r2SCAN on HSE06 geometries predicts that Pd on Al's site in wurtzite AlN (space group P63mc) (charge 0, spin 3/2, about C3v symmetry, nucleus: Al with 4 N at 1.86 to 1.90 Å, 3.14 Å from the atom with the most spin, mean of 6 alike) has a ²⁷Al C_Q of -2.16 MHz and a Voronoi atomic spin population ρ of 0.009 electrons.

hybrid DFT (HSE06) predicts that the Zr(Al)-Zn(Al) complex in sapphire (alumina) (charge +1, spin 1/2, about C1 symmetry, nucleus: Al with 6 O at 1.85 to 2.02 Å, 2.02 Å from the atom with the most spin) has a ²⁷Al C_Q of 4.04 MHz, a quadrupolar asymmetry parameter η_Q of 0.65, a Voronoi atomic spin population ρ of -0.005 electrons, a s-orbital spin population in the atom's PAW sphere of -0.001 electrons, a N_p↑ − N_p↓ in the atom's PAW sphere of -0.002 electrons and a N_d↑ − N_d↓ in the atom's PAW sphere of -0.001 electrons.